{"compound": "tetragonal LiBeP", "space_group": "P4/nmm", "system": "element: P", "method": "an NMR calculation (GIPAW in r2SCAN-L, calibrated on measured shifts)", "³¹P isotropic chemical shift δ_iso [ppm]": -449}